First-principles data

Within PBE, CrNaP2S7 (C2) (remark: without LO-TO splitting) is found to have a highest zone-center phonon frequency of 564 cm-1.